Simulation summary

Calculations on the gas-phase reaction SeH(OMe) → SeH2 + HCHO with transition-state theory on r²SCAN-D4//ωB97M-V (remark: not checked against measurements) yield a log10 of the HPL rate constant k∞ in s⁻¹ at 200 °C of -12.6, a log10 of the HPL rate constant k∞ in s⁻¹ at 300 °C of -8.2 and a log10 of the HPL rate constant k∞ in s⁻¹ at 400 °C of -5.1.
Calculations on the gas-phase reaction Ti(NiPr2)(OMe)3 → TiH(OMe)3 + iPrN=CMe2 with transition-state theory on CCSD(T)//PBE0-D3(BJ) (remark: not checked against measurements) yield a log10 of the HPL rate constant k∞ in s⁻¹ at 200 °C of -7.2, a log10 of the HPL rate constant k∞ in s⁻¹ at 300 °C of -3.6 and a log10 of the HPL rate constant k∞ in s⁻¹ at 400 °C of -1.1.
With transition-state theory on PBE0-D3(BJ), we obtain for the gas-phase reaction ZrCl3(O2CH) → ZrHCl3 + CO2 (remark: not checked against measurements; the saddle lies below the separated products) a log10 of the HPL rate constant k∞ in s⁻¹ at 200 °C of -5.7, a log10 of the HPL rate constant k∞ in s⁻¹ at 300 °C of -2.4 and a log10 of the HPL rate constant k∞ in s⁻¹ at 400 °C of 0.0.
With transition-state theory on CCSD(T)//PBE0-D3(BJ), we obtain for the gas-phase reaction ZnH(hmds) → Zn + SiMe3(NHSiMe3) (hmds: bis(trimethylsilyl)amido) (remark: not checked against measurements) a log10 of the HPL rate constant k∞ in s⁻¹ at 200 °C of -17.3, a log10 of the HPL rate constant k∞ in s⁻¹ at 300 °C of -11.9 and a log10 of the HPL rate constant k∞ in s⁻¹ at 400 °C of -8.1.
With transition-state theory on ωB97M(2)//PBE0-D3(BJ), we obtain for the gas-phase reaction NbO(OtBu)3 → NbO(OH)(OtBu)2 + Me2C=CH2 (remark: not checked against measurements) a log10 of the HPL rate constant k∞ in s⁻¹ at 200 °C of -10.1, a log10 of the HPL rate constant k∞ in s⁻¹ at 300 °C of -5.8 and a log10 of the HPL rate constant k∞ in s⁻¹ at 400 °C of -2.7.
With transition-state theory on ωB97M(2)//PBE0-D3(BJ), we obtain for the gas-phase reaction ZnMe(NiPr2) → ZnMe(NHiPr) + propene (remark: not checked against measurements) a log10 of the HPL rate constant k∞ in s⁻¹ at 200 °C of -15.9, a log10 of the HPL rate constant k∞ in s⁻¹ at 300 °C of -10.8 and a log10 of the HPL rate constant k∞ in s⁻¹ at 400 °C of -7.2.
With transition-state theory on CCSD(T)//PBE0-D3(BJ), we obtain for the gas-phase reaction In(NEtMe)3 → In(NHMe)(NEtMe)2 + C2H4 (remark: not checked against measurements) a log10 of the HPL rate constant k∞ in s⁻¹ at 200 °C of -15.2, a log10 of the HPL rate constant k∞ in s⁻¹ at 300 °C of -10.2 and a log10 of the HPL rate constant k∞ in s⁻¹ at 400 °C of -6.7.
With transition-state theory on r²SCAN-D4//PBE0-D3(BJ), we obtain for the gas-phase reaction MoHF4 → MoF3 + HF (remark: not checked against measurements; the products need a change of spin) a log10 of the HPL rate constant k∞ in s⁻¹ at 200 °C of -4.3, a log10 of the HPL rate constant k∞ in s⁻¹ at 300 °C of -1.1 and a log10 of the HPL rate constant k∞ in s⁻¹ at 400 °C of 1.1.
With transition-state theory on ωB97M(2)//PBE0-D3(BJ), we obtain for the gas-phase reaction SbH2F → SbH + HF (remark: not checked against measurements; the products need a change of spin) a log10 of the HPL rate constant k∞ in s⁻¹ at 200 °C of -11.5, a log10 of the HPL rate constant k∞ in s⁻¹ at 300 °C of -7.1 and a log10 of the HPL rate constant k∞ in s⁻¹ at 400 °C of -4.0.
Calculations on the gas-phase reaction TaF4(NiPr2) → TaHF4 + iPrN=CMe2 with transition-state theory on ωB97M-V//PBE0-D3(BJ) (remark: not checked against measurements; the saddle lies below the separated products) yield a log10 of the HPL rate constant k∞ in s⁻¹ at 200 °C of -5.7, a log10 of the HPL rate constant k∞ in s⁻¹ at 300 °C of -2.4 and a log10 of the HPL rate constant k∞ in s⁻¹ at 400 °C of -0.1.
Calculations on the gas-phase reaction Zn(OtBu)2 → Zn(OH)(OtBu) + Me2C=CH2 with transition-state theory on r²SCAN-D4//PBE0-D3(BJ) (remark: not checked against measurements) yield a log10 of the HPL rate constant k∞ in s⁻¹ at 200 °C of -10.9, a log10 of the HPL rate constant k∞ in s⁻¹ at 300 °C of -6.5 and a log10 of the HPL rate constant k∞ in s⁻¹ at 400 °C of -3.4.
Calculations on the gas-phase reaction Zr(nPr)(NMe2)3 → ZrH(NMe2)3 + propene with transition-state theory on ωB97M(2)//PBE0-D3(BJ) (remark: not checked against measurements) yield a log10 of the HPL rate constant k∞ in s⁻¹ at 200 °C of -1.8, a log10 of the HPL rate constant k∞ in s⁻¹ at 300 °C of 0.8 and a log10 of the HPL rate constant k∞ in s⁻¹ at 400 °C of 2.7.
With transition-state theory on ωB97M-V//PBE0-D3(BJ), we obtain for the gas-phase reaction Si(tBu)Cl3 → SiHCl3 + Me2C=CH2 (remark: not checked against measurements) a log10 of the HPL rate constant k∞ in s⁻¹ at 200 °C of -24.4, a log10 of the HPL rate constant k∞ in s⁻¹ at 300 °C of -17.8 and a log10 of the HPL rate constant k∞ in s⁻¹ at 400 °C of -13.2.
Calculations on the gas-phase reaction SiF3(NEt2) → SiHF3 + EtN=CHMe with transition-state theory on r²SCAN-D4//PBE0-D3(BJ) (remark: not checked against measurements) yield a log10 of the HPL rate constant k∞ in s⁻¹ at 200 °C of -17.8, a log10 of the HPL rate constant k∞ in s⁻¹ at 300 °C of -12.4 and a log10 of the HPL rate constant k∞ in s⁻¹ at 400 °C of -8.6.
Calculations on the gas-phase reaction Zn(NHMe)2 → ZnH(NHMe) + HN=CH2 with transition-state theory on CCSD(T)//PBE0-D3(BJ) (remark: not checked against measurements) yield a log10 of the HPL rate constant k∞ in s⁻¹ at 200 °C of -7.0, a log10 of the HPL rate constant k∞ in s⁻¹ at 300 °C of -3.5 and a log10 of the HPL rate constant k∞ in s⁻¹ at 400 °C of -1.0.
With transition-state theory on CCSD(T)//PBE0-D3(BJ), we obtain for the gas-phase reaction Sn(OMe)2 → SnH(OMe) + HCHO (remark: not checked against measurements; the saddle lies below the separated products) a log10 of the HPL rate constant k∞ in s⁻¹ at 200 °C of -2.9, a log10 of the HPL rate constant k∞ in s⁻¹ at 300 °C of 0.0 and a log10 of the HPL rate constant k∞ in s⁻¹ at 400 °C of 2.0.
Calculations on the gas-phase reaction SiH4 → SiH2 + H2 with transition-state theory on CCSD(T)//PBE0-D3(BJ) (remark: not checked against measurements) yield a log10 of the HPL rate constant k∞ in s⁻¹ at 200 °C of -12.2, a log10 of the HPL rate constant k∞ in s⁻¹ at 300 °C of -7.6 and a log10 of the HPL rate constant k∞ in s⁻¹ at 400 °C of -4.3.
Calculations on the gas-phase reaction SnMe3(NHtBu) → SnMe3(NH2) + Me2C=CH2 with transition-state theory on r²SCAN-D4//PBE0-D3(BJ) (remark: not checked against measurements) yield a log10 of the HPL rate constant k∞ in s⁻¹ at 200 °C of -15.1, a log10 of the HPL rate constant k∞ in s⁻¹ at 300 °C of -10.1 and a log10 of the HPL rate constant k∞ in s⁻¹ at 400 °C of -6.6.
With transition-state theory on ωB97M-V//PBE0-D3(BJ), we obtain for the gas-phase reaction AlCl2(NHEt) → AlCl2(NH2) + C2H4 (remark: not checked against measurements) a log10 of the HPL rate constant k∞ in s⁻¹ at 200 °C of -22.3, a log10 of the HPL rate constant k∞ in s⁻¹ at 300 °C of -16.0 and a log10 of the HPL rate constant k∞ in s⁻¹ at 400 °C of -11.6.
With transition-state theory on ωB97M-V//PBE0-D3(BJ), we obtain for the gas-phase reaction W(NEtMe)5 → WH(NEtMe)4 + MeN=CHMe (remark: not checked against measurements) a log10 of the HPL rate constant k∞ in s⁻¹ at 200 °C of 0.1, a log10 of the HPL rate constant k∞ in s⁻¹ at 300 °C of 2.4 and a log10 of the HPL rate constant k∞ in s⁻¹ at 400 °C of 4.0.
With transition-state theory on ωB97M(2)//PBE0-D3(BJ), we obtain for the gas-phase reaction ZnMe(OMe) → ZnHMe + HCHO (remark: not checked against measurements) a log10 of the HPL rate constant k∞ in s⁻¹ at 200 °C of -5.2, a log10 of the HPL rate constant k∞ in s⁻¹ at 300 °C of -2.0 and a log10 of the HPL rate constant k∞ in s⁻¹ at 400 °C of 0.3.
With transition-state theory on PBE0-D3(BJ), we obtain for the gas-phase reaction SiCl3(NEtMe) → SiCl3(NHMe) + C2H4 (remark: not checked against measurements) a log10 of the HPL rate constant k∞ in s⁻¹ at 200 °C of -19.7, a log10 of the HPL rate constant k∞ in s⁻¹ at 300 °C of -13.9 and a log10 of the HPL rate constant k∞ in s⁻¹ at 400 °C of -9.7.
With transition-state theory on PBE0-D3(BJ), we obtain for the gas-phase reaction InH2(NEt2) → InH2(NHEt) + C2H4 (remark: not checked against measurements) a log10 of the HPL rate constant k∞ in s⁻¹ at 200 °C of -15.5, a log10 of the HPL rate constant k∞ in s⁻¹ at 300 °C of -10.4 and a log10 of the HPL rate constant k∞ in s⁻¹ at 400 °C of -6.9.
With transition-state theory on r²SCAN-D4//PBE0-D3(BJ), we obtain for the gas-phase reaction Ge(nPr)Cl3 → GeHCl3 + propene (remark: not checked against measurements) a log10 of the HPL rate constant k∞ in s⁻¹ at 200 °C of -21.4, a log10 of the HPL rate constant k∞ in s⁻¹ at 300 °C of -15.3 and a log10 of the HPL rate constant k∞ in s⁻¹ at 400 °C of -11.0.